DFT results

We ran r2SCAN-D4//ωB97X-D3(BJ) on the gas-phase dissociative ionization e⁻ + AlH2(iPr) → AlH(iPr) + H⁺ + 2 e⁻ (remark: not checked against measurements) and found that its thermodynamic threshold energy at 0 K is 16.99 eV. We ran ωB97M-V//ωB97X-D3(BJ) on the gas-phase ion-pair formation e⁻ + HfMeCl → HfMe⁺ + Cl⁻ + e⁻ (remark: not checked against measurements; spin-contaminated) and found that its thermodynamic threshold energy at 0 K is 7.96 eV.